Sr₂(CN₂)ICl (Cm) was studied in r²SCAN, where its energy above hull (E_hull) equals 15 meV atom⁻¹, its cohesive energy per atom equals 4.93 eV atom⁻¹, its density equals 3.56 g cm⁻³ and its formation energy with SOC equals -1.597 eV atom⁻¹. RbBrCl₄ (P1̄) was studied in r²SCAN+rVV10, where its effective mass of electrons equals 1.50 mₑ. Within r²SCAN, La₄Ag₃Zn₂ (P3̄m1) is found to have a L* (CIELAB colour) of 83, a CIELAB a* (+ red, − green) of -2, a b* of 8 and a C* (CIELAB color) of 8. Within HSE, Na₂PdCl₄ (P4/ncc) is found to have a calculated minimum direct energy gap of 2.91 eV and a calculated electronic band gap Eg with SOC included of 2.88 eV.